1. Ni(tmeda)Cl2 + AlH3 → NiH(tmeda)Cl + AlH2Cl ligand-transfer reaction in the gas phase, tmeda: tetramethylethylenediamine: collision-limit rate theory on r2SCAN-D4//ωB97X-D3(BJ) (remark: not checked against measurements; no saddle was found, and the real rate may be far lower; a ground state's spin is unsure; the pair may be trapped as a complex) upper bound on log10 k_HPL at 100 °C (k in cm³/molecule/s) -9.4, upper bound on log10 k_HPL at 200 °C (k in cm³/molecule/s) -9.4, upper bound on log10 k_HPL at 300 °C (k in cm³/molecule/s) -9.3, upper bound on log10 k_HPL at 400 °C (k in cm³/molecule/s) -9.3
2. abstraction reaction SiH3N(CH3)2 + OH → SiH3N(CH2)(CH3) + H2O in the gas phase: collision theory for hard spheres 5 Å across (remark: not checked against measurements; no saddle was found, and the real rate may be far lower) upper bound on log10 k_HPL at 100 °C (k in cm³/molecule/s) -9.2, upper bound on log10 k_HPL at 200 °C (k in cm³/molecule/s) -9.2, upper bound on log10 k_HPL at 300 °C (k in cm³/molecule/s) -9.1, upper bound on log10 k_HPL at 400 °C (k in cm³/molecule/s) -9.1
3. exchange reaction MoOF4(g) + Al(CH3)2Cl(g) → MoOClF3(g) + Al(CH3)2F(g): collision-limit rate theory on ωB97M-V//ωB97X-D3(BJ) (remark: not checked against measurements; no saddle was found, and the real rate may be far lower) upper bound on log10 k_HPL at 100 °C (k in cm³/molecule/s) -9.6, upper bound on log10 k_HPL at 200 °C (k in cm³/molecule/s) -9.6, upper bound on log10 k_HPL at 300 °C (k in cm³/molecule/s) -9.5, upper bound on log10 k_HPL at 400 °C (k in cm³/molecule/s) -9.5
4. exchange reaction MoI4(g) + BH3(g) → MoHI3(g) + BH2I(g): collision-limit rate theory on r2SCAN-D4//ωB97X-D3(BJ) (remark: not checked against measurements; no saddle was found, and the real rate may be far lower) upper bound on log10 k_HPL at 100 °C (k in cm³/molecule/s) -15.3, upper bound on log10 k_HPL at 200 °C (k in cm³/molecule/s) -13.5, upper bound on log10 k_HPL at 300 °C (k in cm³/molecule/s) -12.3, upper bound on log10 k_HPL at 400 °C (k in cm³/molecule/s) -11.5
5. insertion reaction WOF4 + SiH2 → WO(SiH2F)F3 in the gas phase: collision theory for hard spheres 5 Å across (remark: not checked against measurements; no saddle was found, and the real rate may be far lower; may be far slower at low pressure) upper bound on log10 k_HPL at 100 °C (k in cm³/molecule/s) -9.4, upper bound on log10 k_HPL at 200 °C (k in cm³/molecule/s) -9.3, upper bound on log10 k_HPL at 300 °C (k in cm³/molecule/s) -9.3, upper bound on log10 k_HPL at 400 °C (k in cm³/molecule/s) -9.2
6. exchange reaction CuI(g) + Al(CH3)3(g) → Cu(CH3)(g) + Al(CH3)2I(g): collision-limit rate theory on PW6B95-D3(BJ)//ωB97X-D3(BJ) (remark: not checked against measurements; no saddle was found, and the real rate may be far lower; the pair may be trapped as a complex) upper bound on log10 k_HPL at 100 °C (k in cm³/molecule/s) -12.8, upper bound on log10 k_HPL at 200 °C (k in cm³/molecule/s) -12.0, upper bound on log10 k_HPL at 300 °C (k in cm³/molecule/s) -11.4, upper bound on log10 k_HPL at 400 °C (k in cm³/molecule/s) -11.1
7. the gas-phase ligand exchange Hf(CH3O)4 + Al(CH3)3 → Hf(CH3O)3(CH3) + Al(CH3O)(CH3)2: collision-limit rate theory on r2SCAN-D4//ωB97X-D3(BJ) (remark: not checked against measurements; no saddle was found, and the real rate may be far lower; one step's saddle wasn't found in DFT; the pair may be trapped as a complex) upper bound on log10 k_HPL at 100 °C (k in cm³/molecule/s) -12.0, upper bound on log10 k_HPL at 200 °C (k in cm³/molecule/s) -11.1, upper bound on log10 k_HPL at 300 °C (k in cm³/molecule/s) -10.5, upper bound on log10 k_HPL at 400 °C (k in cm³/molecule/s) -10.1
8. gas-phase ligand exchange Ti(N(CH3)2)4 + AlH3 → TiH(N(CH3)2)3 + AlH2(N(CH3)2): collision-limit rate theory on r2SCAN-D4//ωB97X-D3(BJ) (remark: not checked against measurements; no saddle was found, and the real rate may be far lower; the pair may be trapped as a complex) upper bound on log10 k_HPL at 100 °C (k in cm³/molecule/s) -9.4, upper bound on log10 k_HPL at 200 °C (k in cm³/molecule/s) -9.4, upper bound on log10 k_HPL at 300 °C (k in cm³/molecule/s) -9.3, upper bound on log10 k_HPL at 400 °C (k in cm³/molecule/s) -9.3